Simulation summary

HSE06-D3(BJ)//r²SCAN+rVV10 run on H-precovered AlN(0001), reaction InCH3(g) + H* → InH(CH3)* (insertion in a surface bond) at a surface Al atom, H on three top atoms in four, 1.00 nm² cell (remark: not checked against measurements; a lower path may exist) finished: forward reaction barrier from the adsorbed state = 1.76 eV, ΔETS with reactants at infinite separation as reference = -1.10 eV